When ZrSn2TiTe8 (space group C2/m) is calculated with HSE06+D3(BJ) (remark: doubtful: it includes the strain energy of another functional's geometry), the energy of mixing from Zr3TiTe8 and Sn3TiTe8 in the R-3m structure is 18.02 meV/atom.